First-principles data

Crystal, System, Functional, Remark, Result
β-silicon nitride, "H_i–Ti_Si pair, charge -2, Cs symmetry", RPBE at r2SCAN's lattice, -, mean H–Si distance over 2 neighbors of the defect H atom in a 84-site cell with one k-point 1.756 Å
sinoite (disilicon dinitride oxide), "H_i–V_O pair, charge +1, Cs symmetry", HSE06 at r2SCAN's lattice, the H fills the vacancy, "interatomic distance d_H–Si from the defect H, averaged over 2 adjacent Si atoms 1.707 Å"